Calculated properties

According to r2SCAN+rVV10//rev-vdW-DF2, the reaction N2H4* → NH2NH* + H* on Mo(110) precovered with 2.7 CH2CHCH2 per nm² (1.12 nm² cell) (remark: not checked against measurements) has a reaction energy relative to isolated adsorbed species, without coadsorbate interactions of -1.61 eV.

According to r2SCAN+rVV10, the etch step *RuCl3 + *Cl → RuCl4(g) (the Ru is an adatom, and takes Cl from the terrace) on Ru(0001) with 6.0 Cl per nm² on its terrace (1.01 nm² cell) (remark: not checked against measurements) has an energy change of the surface reaction up to the adsorbed products, without desorption of -0.48 eV.